First-principles data

When an F atom (bonded to Mo; F-Mo 1.83 Å; one of 2 alike) of intact adsorbed MoF6 on bare anatase TiO2(101) (coverage 0.86 per nm²) is calculated with HSE06 ΔSCF on r2SCAN+rVV10 geometries (remark: not checked against measurements; at best metastable, as a reacted form is lower), the core-level F 1s binding-energy shift (relative to F bonded to Mo in gaseous MoF6) is -2.39 eV.
When an F atom (bonded to P; F-P 1.54 Å; one of 3 alike) of gaseous phosphorus pentafluoride (PF5) (isolated gas-phase molecule) is calculated with CCSD(T) with a fixed core hole on r2SCAN+rVV10 geometries, the core-level F 1s binding-energy shift (relative to F bonded to H in gaseous HF) is 1.10 eV.
When an F atom (bonded to C, and to Si of the surface) of intact adsorbed octafluorocyclobutane on β-Si₃N₄ (0001) surface without adsorbates (at a coverage of 0.67/nm²) is calculated with r2SCAN ΔSCF on r2SCAN+rVV10 geometries (remark: not checked against measurements; the surface is metastable, as it has a lower form; at best metastable, as a reacted form is lower), the core-level F 1s binding-energy shift (relative to F bonded to C in gaseous C4F8) is 0.11 eV, the initial-state part of the F 1s shift (relative to F bonded to C in gaseous C4F8) is 2.11 eV and the final-state (screening) part of the F 1s shift (relative to F bonded to C in gaseous C4F8) is -2.00 eV.
When an F atom (bonded to C; one of 6 alike) of intact adsorbed hexafluoroacetylacetone (enol) on amorphous Si₂N₂O (NH₂: 1.7 nm⁻², OH: 3.4 nm⁻², NH: 3.4 nm⁻²) (at a coverage of 0.85/nm²) is calculated with HSE06 ΔSCF on r2SCAN+rVV10 geometries (remark: not checked against measurements; one small patch, and a learned potential made the glass; the surface is metastable, as it has a lower form; at best metastable, as a reacted form is lower), the core-level F 1s binding-energy shift (relative to F bonded to C in gaseous Hhfac, a mean over 6 such atoms) is -1.26 eV.
When an F atom (bonded to 2 La of the surface) of reacted SF6 (split into F4S (on La) and 2 × F (on La)) on pristine hexagonal La₂O₃(0001) (at a coverage of 0.83/nm²) is calculated with HSE06 ΔSCF on r2SCAN+rVV10 geometries (remark: not checked against measurements; other products may be lower; a little less sure, as it converged slowly), the core-level F 1s binding-energy shift (relative to F bonded to S in gaseous SF6) is -6.34 eV.
When an F atom (bonded to Mo; one of 6 alike) of intact adsorbed MoF6 on clean (110) surface of InP (at a coverage of 0.68/nm²) is calculated with HSE06 ΔSCF on r2SCAN+rVV10 geometries (remark: not checked against measurements; less sure, as electrons probably drifted into a level that the hole pulls down), the core-level F 1s binding-energy shift (relative to F bonded to Mo in gaseous MoF6) is -3.85 eV.
When an F atom (in F2Si; bonded to Si; one of 2 alike) of reacted SiF2 (turned into F2HOSi (with OH from the slab, on Si)) on Si(100)-(2×1) with one OH and one H coadsorbed on each dimer in a non-alternating arrangement along the row (at a coverage of 0.85/nm²) is calculated with HSE06 ΔSCF on r2SCAN+rVV10 geometries (remark: not checked against measurements; the surface is metastable, as it has a lower form; other products may be lower), the core-level F 1s binding-energy shift (relative to F bonded to Si in gaseous SiF2) is -2.41 eV.
When an F atom (in a molecule with no bond to the surface; bonded to C; one of 6 alike) of intact adsorbed hexafluoroacetylacetone (enol) on amorphous SiO₂ with 4.1 OH groups/nm² (at a coverage of 0.69/nm²) is calculated with r2SCAN ΔSCF on r2SCAN+rVV10 geometries (remark: not checked against measurements; one small patch, and a learned potential made the glass; the surface is metastable, as it has a lower form), the core-level F 1s binding-energy shift (relative to F bonded to C in gaseous Hhfac, a mean over 6 such atoms) is -0.53 eV, the initial-state part of the F 1s shift (relative to F bonded to C in gaseous Hhfac, a mean over 6 such atoms) is -0.05 eV and the final-state (screening) part of the F 1s shift (relative to F bonded to C in gaseous Hhfac, a mean over 6 such atoms) is -0.48 eV.
When an F atom (in C5HF6O2; bonded to C; one of 6 alike) of reacted hexafluoroacetylacetone (enol) (split into C5HF6O2 (on Ga) and H (on O)) on amorphous InGaZnO₄ with 6.9 OH groups/nm² (at a coverage of 0.86/nm²) is calculated with PBEsol ΔSCF on r2SCAN+rVV10 geometries (remark: not checked against measurements; one small patch, and a learned potential made the glass; the surface is metastable, as it has a lower form; other products may be lower), the core-level F 1s binding-energy shift (relative to F bonded to C in gaseous Hhfac, a mean over 6 such atoms) is -1.09 eV.
When an F atom (bonded to Ta, and to Hf of the surface; F-Ta 2.05 Å, F-surface Hf 2.13 Å) of intact adsorbed TaF5 on hydroxylated monoclinic HfO₂ (1̄11) facet with 2.3 terminal OH and 2.3 μ-OH groups per nm² (at a coverage of 0.76/nm²) is calculated with PBEsol ΔSCF on r2SCAN+rVV10 geometries (remark: not checked against measurements; partly dissociated, with a bond stretched by over 18%; a bond of the surface opens), the core-level F 1s binding-energy shift (relative to F bonded to Ta in gaseous TaF5, a mean over 5 such atoms) is -2.34 eV.
We ran PBEsol ΔSCF on r2SCAN+rVV10 geometries on an F atom (bonded to Cl; accepting an H bond from O; one of 3 alike) of intact adsorbed ClF3 on OH/H-terminated Si₀.₅Ge₀.₅(100) (OH on Si and H on Ge of each dimer, alternating sides along the row) (at a coverage of 0.82/nm²) (remark: not checked against measurements; one random arrangement of the alloy; at best metastable, as a reacted form is lower; less sure, as electrons probably drifted into a level that the hole pulls down) and found that its core-level F 1s binding-energy shift (relative to F bonded to Cl in gaseous ClF3, a mean over 3 such atoms) is -4.85 eV.
When an F atom (bonded to 3 In of the surface) of reacted F2 (split into 2 × F (on In)) on bare bixbyite In2O3(111) (coverage 0.56 per nm²) is calculated with PBEsol ΔSCF on r2SCAN+rVV10 geometries (remark: not checked against measurements; other products may be lower), the core-level F 1s binding-energy shift (relative to F bonded to F in gaseous F2) is -6.45 eV.
When the antimony–fluorine complex (SbGe–FO) in rutile GeO₂ (space group P4₂/mnm, tetragonal) (charge 0, atom: F with 2 Ge at 1.88 to 1.95 Å, 1 Sb at 2.35 Å and 3 O at 2.37 to 2.43 Å, part of the defect) is calculated with PBEsol ΔSCF on r2SCAN geometries (remark: such values missed their lab check, which had only other elements), the core-level F 1s binding-energy shift (relative to F on O's site at charge +1) is -1.04 eV.
When an F atom (bonded to C, and to Ru of the surface) of intact adsorbed CH3F on Ru(0001) surface with a 1/4 ML p(2×2) oxygen adlayer in hcp hollow sites (at a coverage of 0.99/nm²) is calculated with PBEsol ΔSCF on r2SCAN+rVV10 geometries (remark: not checked against measurements), the core-level F 1s binding-energy shift (relative to F bonded to C in gaseous CH3F, after adding the adsorbate-free surface's work function) is -1.25 eV.
We ran HSE06 ΔSCF on r2SCAN+rVV10 geometries on an F atom (bonded to 2 Al of the surface) of reacted PF5 (split into F4HOP (with OH from the slab, with no bond to the surface) and F (on Al)) on hydroxylated (0001) surface of α-Al₂O₃ with a bridging OH density of 15.3 nm⁻² (at a coverage of 0.73/nm²) (remark: not checked against measurements; other products may be lower) and found that its core-level F 1s binding-energy shift (relative to F bonded to P in gaseous PF5, a mean over 5 such atoms) is -5.49 eV.
We ran RPBE ΔSCF on r2SCAN+rVV10 geometries on an F atom (bonded to 2 Pd of the surface) of reacted ClF3 (split into Cl (on Pd) and 3 × F (on Pd)) on Pd(111) (clean surface) (at a coverage of 0.95/nm²) (remark: not checked against measurements; other products may be lower) and found that its core-level F 1s binding-energy shift (relative to F bonded to Cl in gaseous ClF3, a mean over 3 such atoms, after adding the adsorbate-free surface's work function) is -5.98 eV.
When an F atom (bonded to 2 Al of the surface) of reacted SF4 (split into S (on Al and Ni), 2 × F (on Al and Ni) and 2 × F (on Al)) on clean (110) surface of NiAl (at a coverage of 1.08/nm²) is calculated with RPBE ΔSCF on r2SCAN+rVV10 geometries (remark: not checked against measurements; other products may be lower), the core-level F 1s binding-energy shift (relative to F bonded to S in gaseous SF4, a mean over 4 such atoms, after adding the adsorbate-free surface's work function) is -4.17 eV.
When an F atom (bonded to W, and to W of the surface; one of 3 alike) of intact adsorbed WF6 on W(110) (clean surface) (at a coverage of 0.88/nm²) is calculated with r2SCAN ΔSCF on r2SCAN+rVV10 geometries (remark: not checked against measurements; at best metastable, as a reacted form is lower), the core-level F 1s binding-energy shift (relative to F bonded to W in gaseous WF6, after adding the adsorbate-free surface's work function) is -3.62 eV, the initial-state part of the F 1s shift (relative to F bonded to W in gaseous WF6, after adding the adsorbate-free surface's work function) is -0.59 eV and the final-state (screening) part of the F 1s shift (relative to F bonded to W in gaseous WF6, after adding the adsorbate-free surface's work function) is -3.03 eV.
When an F atom (bonded to C; one of 6 alike) of intact adsorbed hexafluoroacetylacetone (enol) on bare Cu(100) (coverage 0.99 per nm²) is calculated with r2SCAN ΔSCF on r2SCAN+rVV10 geometries (remark: not checked against measurements), the core-level F 1s binding-energy shift (relative to F bonded to C in gaseous Hhfac, a mean over 6 such atoms, after adding the adsorbate-free surface's work function) is -2.63 eV, the initial-state part of the F 1s shift (relative to F bonded to C in gaseous Hhfac, a mean over 6 such atoms, after adding the adsorbate-free surface's work function) is -0.46 eV and the final-state (screening) part of the F 1s shift (relative to F bonded to C in gaseous Hhfac, a mean over 6 such atoms, after adding the adsorbate-free surface's work function) is -2.17 eV.
We ran r2SCAN ΔSCF on r2SCAN+rVV10 geometries on an F atom (bonded to Ti of the surface; accepting an H bond from O) of reacted ClF3 (split into Cl (on Ti), 2 × F (on Ti) and HF (with H from the slab, with no bond to the surface)) on (111) surface of TiN with a full oxygen overlayer where the next nitrogen layer would lie and hydrogen on every third oxygen atom (at a coverage of 1.08/nm²) (remark: not checked against measurements; an idealized termination; other products may be lower) and found that its core-level F 1s binding-energy shift (relative to F bonded to Cl in gaseous ClF3, a mean over 3 such atoms, after adding the adsorbate-free surface's work function) is -5.16 eV, its initial-state part of the F 1s shift (relative to F bonded to Cl in gaseous ClF3, a mean over 3 such atoms, after adding the adsorbate-free surface's work function) is -2.81 eV and its final-state (screening) part of the F 1s shift (relative to F bonded to Cl in gaseous ClF3, a mean over 3 such atoms, after adding the adsorbate-free surface's work function) is -2.35 eV.
When the magnesium–fluorine complex (MgAl–FO) in rhombohedral LaAlO₃ (space group R3̄c, rhombohedral) (charge 0, atom: F with 1 Al at 1.94 Å, 1 Mg at 2.02 Å and 4 La at 2.59 to 2.91 Å, part of the defect) is calculated with r2SCAN ΔSCF (remark: such values missed their lab check, which had only other elements), the core-level F 1s binding-energy shift (relative to F on O's site at charge +1) is -0.17 eV, the initial-state part of the F 1s shift (relative to F on O's site at charge +1) is -0.29 eV and the final-state (screening) part of the F 1s shift (relative to F on O's site at charge +1) is 0.12 eV.
When the vacancy–yttrium complex (VCa–YCa) in α-CaF₂ (charge -1, atom: F with 1 Y at 2.18 Å and 2 Ca at 2.32 Å, 2.2 Å from the defect) is calculated with r2SCAN ΔSCF (remark: such values missed their lab check, which had only other elements), the core-level F 1s binding-energy shift (relative to the perfect crystal) is -0.43 eV, the initial-state part of the F 1s shift (relative to the perfect crystal) is -0.40 eV and the final-state (screening) part of the F 1s shift (relative to the perfect crystal) is -0.03 eV.
We ran r2SCAN ΔSCF on r2SCAN+rVV10 geometries on an F atom (bonded to B; F-B 1.38 Å; one of 2 alike) of intact adsorbed BF3 on clean (110) surface of GaAs (at a coverage of 0.74/nm²) (remark: not checked against measurements) and found that its core-level F 1s binding-energy shift (relative to F bonded to B in gaseous BF3) is -3.88 eV, its initial-state part of the F 1s shift (relative to F bonded to B in gaseous BF3) is -0.94 eV and its final-state (screening) part of the F 1s shift (relative to F bonded to B in gaseous BF3) is -2.94 eV.
We ran r2SCAN ΔSCF on r2SCAN+rVV10 geometries on an F atom (bonded to Ta of the surface; F-surface Ta 1.88 Å) of reacted hexafluorobutadiene (split into C4F2 (on N and Ta) and 4 × F (on Ta)) on bare cubic TaN(100), distorted (coverage 0.65 per nm²) (remark: not checked against measurements; the thin slab distorts; the surface is metastable, as it has a lower form; the slab is probably too thin, so it may be 0.4 eV off; other products may be lower) and found that its core-level F 1s binding-energy shift (relative to F bonded to C in gaseous C4F6, F-C 1.31 Å, after adding the adsorbate-free surface's work function) is -6.85 eV, its initial-state part of the F 1s shift (relative to F bonded to C in gaseous C4F6, F-C 1.31 Å, after adding the adsorbate-free surface's work function) is -3.49 eV and its final-state (screening) part of the F 1s shift (relative to F bonded to C in gaseous C4F6, F-C 1.31 Å, after adding the adsorbate-free surface's work function) is -3.36 eV.